Task: estimate the HSE result for the (010) surface of ordered Cd₀.₈Zn₀.₂Te (space group Cm) (9.0 Å thick film).
Answer: surface formation energy 0.2 J/m^2

Task: estimate the MS-PBEl result for the (100) surface of tin sulfide SnS (space group I4/m) (11.1 Å thick film) (remark: doubtful: it includes the strain energy of another functional's geometry).
Answer: surface formation energy 0.0 J/m^2

Q: What does MACE-MPA-0 (machine-learned potential) give for the (110) surface of intermetallic Pt₅Ni₄Cu (space group P4/mmm) (3.8 Å thick film)?
A: The surface formation energy is 1.9 J/m^2.

Task: estimate the PBEsol+SOC result for the (100) surface of uranium arsenide UAs₂ (space group P4/nmm) (7.8 Å thick film).
Answer: surface formation energy 1.5 J/m^2

Q: What does r2SCAN+rVV10 give for the (112̄0) surface of MnSb₂O₆ (space group P3̄1m) (10.4 Å thick film) (remark: doubtful: it includes the strain energy of another functional's geometry)?
A: The surface formation energy is 1.7 J/m^2.

Task: estimate the r²SCAN result for the (110) surface of intermetallic Fe₂CoNi₄ (space group I4/mmm) (8.7 Å thick film).
Answer: surface formation energy 2.5 J/m^2

Task: estimate the DFT-LDA result for the (101) surface of scheelite-type LiBiF₄ (4.8 Å thick film) (remark: doubtful: it includes the strain energy of another functional's geometry).
Answer: surface formation energy 1.0 J/m^2

Task: estimate the DFT-LDA result for the (010) surface of Hf₄CN (space group Cmmm) (3.8 Å thick film) (remark: doubtful: it includes the strain energy of another functional's geometry).
Answer: surface formation energy 2.6 J/m^2

Task: estimate the PBEsol+D3(BJ) result for the (010) surface of ordered In₀.₂₅Ga₀.₂₅Al₀.₅P₀.₅Sb₀.₅ (space group Cm) (4.1 Å thick film) (remark: doubtful: it includes the strain energy of another functional's geometry).
Answer: surface formation energy 0.7 J/m^2

Q: What does r²SCAN give for the (010) surface of Al₂GaP₂As (space group Imm2) (3.9 Å thick film)?
A: The surface formation energy is 0.7 J/m^2.

Q: What does PET-MAD-S 1.6 (machine-learned potential) give for the (100) surface of sodium gallium iodide Na₄GaI₅ (space group C2/m) (6.6 Å thick film)?
A: The surface formation energy is 0.3 J/m^2.

Task: estimate the MACE-MPA-0 (machine-learned potential) result for the (010) surface of ordered PbS₀.₆Te₀.₄ (space group R3̄m) (4.3 Å thick film).
Answer: surface formation energy 0.1 J/m^2

Q: What does GGA-PBEsol give for the (101̄0) surface of CsIBr₂ (space group R3̄m) (11.1 Å thick film)?
A: The surface formation energy is 0.1 J/m^2.

Task: estimate the GGA-PBEsol result for the (110) surface of intermetallic Pd₅Au₄Bi (space group P4/mmm) (4.7 Å thick film).
Answer: surface formation energy 1.1 J/m^2

Task: estimate the HISS result for the (101̄0) surface of intermetallic MgHfSn₂ (space group R3̄m) (5.7 Å thick film) (remark: doubtful: it includes the strain energy of another functional's geometry).
Answer: surface formation energy 0.9 J/m^2

Task: estimate the HSE result for the (100) surface of yttrium copper silicide YCu₂Si₂ (space group I4/mmm) (5.9 Å thick film) (remark: doubtful: it includes the strain energy of another functional's geometry).
Answer: surface formation energy 1.8 J/m^2